First-principles data

1. PbCd2Te3 [P1, no. 1]: hybrid DFT (HSE06) calculated largest E_g near the Fermi energy 1.524 eV, calculated occupied-unoccupied gap 1.524 eV
2. GaAl4PAs4 [Cm, no. 8], Ge at the As position (Ge_As) (next to 3 Al and 1 Ga), on 1 of 20 sublattice sites: DFT-PBEsol calculated largest E_g near the Fermi energy 1.125 eV, calculated occupied-unoccupied gap 0.000 eV
3. Sr2PtH4 [I4/mmm, no. 139], neutral H-site vacancy (V_H) (1-fold site), simulation box of 35 atoms: hybrid DFT (HSE06) calculated largest E_g near the Fermi energy 1.075 eV, calculated occupied-unoccupied gap 1.075 eV, M_tot per cell 1 μB, largest local magnetic moment (spin contribution) 0.300 μB
4. chalcopyrite CuAlSe2 [I-42d], Hg substituting for Al, 1 in 8: hybrid DFT (HSE06) calculated largest E_g near the Fermi energy 1.942 eV, calculated occupied-unoccupied gap 0.000 eV; vs experimental value: undoped CuAlSe2 (I-42d): band gap = 2.72 eV (298 K, direct)
5. manganese hexafluorotitanate (MnTiF6) [R-3, no. 148], neutral interstitial Ti (Ti_i), simulation box of 32 atoms: DFT-PBEsol calculated largest E_g near the Fermi energy 0.949 eV, calculated occupied-unoccupied gap 0.048 eV
6. AgAsO3 [R-3, no. 148], Cu at the Ag position (Cu_Ag), on 1 of 8 sublattice sites: r2SCAN0 (remark: doubtful) calculated largest E_g near the Fermi energy 2.221 eV
7. Pb5CdS3Se3 [Pmm2], Cl substituting for S (site 1 of 3), 1 in 6: hybrid DFT (HSE06) calculated largest E_g near the Fermi energy 0.742 eV, calculated occupied-unoccupied gap 0.000 eV
8. Ca2VN3 [Cmc21, no. 36], Ta at the vanadium position (Ta_V), on 1 of 6 sublattice sites: HISS calculated largest E_g near the Fermi energy 3.613 eV, calculated occupied-unoccupied gap 3.613 eV
9. Mg3Pb4Se7 [C2/m, no. 12], neutral interstitial H atom (H_i), simulation box of 42 atoms: DFT (r2SCAN) calculated largest E_g near the Fermi energy 1.301 eV, calculated occupied-unoccupied gap 0.000 eV
10. tetragonal red lead, Mo at the Pb position (Mo_Pb) (3-fold site), on 1 of 12 sublattice sites: hybrid DFT (HSE06) calculated largest E_g near the Fermi energy 2.062 eV, calculated occupied-unoccupied gap 2.062 eV; vs experimental value: undoped Pb3O4 (red lead, P42/mbc): band gap = 2.14 eV
11. Hf2ZrTi2S10 [P3m1, no. 156]: r2SCAN+rVV10 calculated largest E_g near the Fermi energy 0.525 eV, calculated occupied-unoccupied gap 0.525 eV
12. Rb2PdSSe [Cmc21], neutral Rb vacancy (9-fold site), 30-atom cell: DFT (r2SCAN) calculated largest E_g near the Fermi energy 1.179 eV, calculated occupied-unoccupied gap 0.000 eV